First-principles data

## α-iron, -0.8% strain applied along the [111] axis
TPSS results
magnetization M: 2.22 Bohr magnetons per atom
experiment: unstrained Fe (Im-3m): saturation moment per atom 2.22 μB (ground state)

## BaGa2PbO6 (R-3, No. 148)
DFT (LDA) results
ΔE_f: -2.14 eV/atom

## Si3Ge7 (I-4m2)
PET-OMat-S (machine-learned potential) results
bulk modulus K: 65 GPa

## Cs2In3I2Br3 (C2/m, No. 12)
SevenNet-0 (machine-learned potential) results
remark: doubtful: it relaxed to a cell whose proportions differ from the given one's by over 8%; without LO-TO splitting
maximum zone-center phonon frequency (no LO-TO splitting): 88 cm⁻¹